Simulation summary

S₄Se₆Sn₄Ti [No. 156], (0001)-plane biaxial strain: +2.25%, cell clamped out of plane | vdW-DF3-opt1 | energy relative to the unstrained cell 9.832 meV/atom | mean in-plane stress, positive in tension 2.942 GPa
Bi₂GeO₅ [No. 36], (001)-plane biaxial strain: +3%, cell clamped out of plane | r²SCAN+rVV10 | energy relative to the unstrained cell 15.73 meV/atom | mean in-plane stress, positive in tension 5.315 GPa
aluminum nitride (AlN) [No. 136], uniaxial [110] strain of -3% | PET-MAD-S 1.6 (machine-learned potential) | energy relative to the unstrained cell 9.260 meV/atom | uniaxial stress, positive in tension -9.097 GPa
AgBiOTe [P4/nmm], +0.75% shear strain between [001] and [110] | DFT (PBEsol) | energy relative to the unstrained cell 0.126 meV/atom | shear stress 0.264 GPa | density of states within about 0.2 eV of the Fermi level 0.061 states/eV per atom
Mg₅O₆Zn [No. 155], (0001)-plane biaxial strain: -1% | WC | energy relative to the unstrained cell 1.826 meV/atom | mean in-plane stress, positive in tension -2.604 GPa
AuGaSe₂ [No. 84], (110)-plane biaxial strain: +2%, cell clamped out of plane | r2SCAN meta-GGA | energy relative to the unstrained cell 2.936 meV/atom | mean in-plane stress, positive in tension 0.734 GPa
CdCu₂S₂SiTe₂ [No. 5], uniaxial [001] strain of -1% | AM05+U | energy relative to the unstrained cell 0.348 meV/atom | uniaxial stress, positive in tension -0.463 GPa
chalcopyrite CuAlS2 [I-42d], +2% uniaxial strain along [001] | r²SCAN+D3(BJ) | energy relative to the unstrained cell 1.509 meV/atom | uniaxial stress, positive in tension 1.370 GPa
AgAu₃Zn₄ [No. 166], shear strain of +2.25% between the [0001] and [112̄0] directions | PET-OMat-S (machine-learned potential) | energy relative to the unstrained cell 0.424 meV/atom | shear stress 0.366 GPa
GaIn₃Se₄ [No. 160], uniaxial [112̄0] strain of -1.6% | MACE-MPA-0+D3(BJ) (machine-learned potential) | energy relative to the unstrained cell 1.418 meV/atom | uniaxial stress, positive in tension -0.998 GPa
tiemannite (mercuric selenide), (110)-plane biaxial strain: -1% | BEEF-vdW | energy relative to the unstrained cell 1.133 meV/atom | mean in-plane stress, positive in tension -0.561 GPa
BrI₃Mg₂ [No. 6], uniaxial [010] strain of +1.5% | DFT-LDA | energy relative to the unstrained cell 0.990 meV/atom | uniaxial stress, positive in tension 0.678 GPa
scandium dioxide (ScO₂) [No. 12], uniaxial ε_[100] = +3%, ε⊥ = 0 | r2SCAN meta-GGA | energy relative to the unstrained cell 10.27 meV/atom | uniaxial stress, positive in tension 10.15 GPa
4H-tin(IV) sulfide, shear strain of +1.12% between the [11̄00] and [0001] directions | r²SCAN+D3(BJ) | energy relative to the unstrained cell 0.087 meV/atom | shear stress 0.106 GPa
1T-palladium diselenide, uniaxial ε_[0001] = +2%, ε⊥ = 0 | MACE-MPA-0 (machine-learned potential) | energy relative to the unstrained cell 1.052 meV/atom | uniaxial stress, positive in tension 0.728 GPa
AuH₂Li [No. 166], uniaxial [0001] strain of +1.5% | r2SCAN meta-GGA | energy relative to the unstrained cell 0.559 meV/atom | uniaxial stress, positive in tension 1.252 GPa
silver aluminium selenide (AgAlSe₂) [No. 156], (0001)-plane biaxial strain: -0.5% | DFT-LDA | energy relative to the unstrained cell 0.437 meV/atom | mean in-plane stress, positive in tension -0.646 GPa
cobalt monoboride (CoB) [No. 62], (010)-plane biaxial strain: +3%, cell clamped out of plane | HSEsol | energy relative to the unstrained cell 31.21 meV/atom | mean in-plane stress, positive in tension 21.28 GPa
CdF₆SrZn [No. 149], (0001)-plane biaxial strain: +2%, cell clamped out of plane | mBEEF | energy relative to the unstrained cell 6.303 meV/atom | mean in-plane stress, positive in tension 3.148 GPa
Ba3As2P4N8O6 [P-1], -2.4% uniaxial strain along [001] | MACE-MPA-0 (machine-learned potential) | energy relative to the unstrained cell 3.657 meV/atom | uniaxial stress, positive in tension -3.478 GPa
AlCuMg₂Se₄ [No. 121], (100)-plane biaxial strain: +3% | DFT (PBEsol) | energy relative to the unstrained cell 7.077 meV/atom | mean in-plane stress, positive in tension 1.571 GPa
KLaS2 [R-3m], +3% uniaxial strain along [1-100], other dimensions held | r2SCAN meta-GGA | energy relative to the unstrained cell 6.701 meV/atom | uniaxial stress, positive in tension 2.411 GPa
SSeZr [No. 156], (0001)-plane biaxial strain: +1% | PET-MAD-S 1.6+D3(BJ) (machine-learned potential) | energy relative to the unstrained cell 2.302 meV/atom | mean in-plane stress, positive in tension 1.483 GPa
Ru2PtNi [Cmmm], +2.4% biaxial strain in the (100) plane, other dimensions held | MACE-MPA-0 (machine-learned potential) | energy relative to the unstrained cell 29.34 meV/atom | mean in-plane stress, positive in tension 13.22 GPa
cubic perovskite caesium cadmium chloride, (001)-plane biaxial strain: +4.5% | PBEsol+D3 | energy relative to the unstrained cell 21.83 meV/atom | mean in-plane stress, positive in tension 2.733 GPa
SrMgZn2F8 [Cmmm], +2.4% biaxial strain in the (001) plane | r2SCAN meta-GGA | energy relative to the unstrained cell 6.598 meV/atom | mean in-plane stress, positive in tension 3.272 GPa
bismuth oxytelluride (Bi₂O₂Te) [No. 139], (110)-plane biaxial strain: +1.6%, cell clamped out of plane | r2SCAN meta-GGA | energy relative to the unstrained cell 5.686 meV/atom | mean in-plane stress, positive in tension 2.675 GPa
NaH₃N₃C₃O₃Cl [No. 160], (0001)-plane biaxial strain: -2.25%, cell clamped out of plane | DFT (PBEsol) | energy relative to the unstrained cell 3.081 meV/atom | mean in-plane stress, positive in tension -1.671 GPa
Ba₂BiLaO₆ [No. 12], uniaxial [010] strain of -4.5% | PET-OMAD-S+D3(BJ) (machine-learned potential) | energy relative to the unstrained cell 12.99 meV/atom | uniaxial stress, positive in tension -5.712 GPa
Pb₂Si₃Sn₃ [No. 156], (101̄0)-plane biaxial strain: -0.5% | PBEsol+D3(BJ) | energy relative to the unstrained cell 0.491 meV/atom | mean in-plane stress, positive in tension -0.538 GPa
ZrNiCuAl [F-43m], -0.75% biaxial strain in the (001) plane | MACE-MPA-0 (machine-learned potential) | energy relative to the unstrained cell 0.795 meV/atom | mean in-plane stress, positive in tension -1.141 GPa
Ba₃O₇Ti₂ [No. 42], uniaxial [010] strain of -2.25% | r2SCAN meta-GGA | energy relative to the unstrained cell 3.624 meV/atom | uniaxial stress, positive in tension -3.606 GPa